Simulation summary

Crystal, Symmetry, Functional, Remark, Energy of mixing from InVO4 and InTaO4 in the Cmcm structure [meV/atom]
In2TaVO8, #38, LDA+U, doubtful: it includes the strain energy of another functional's geometry, 6.803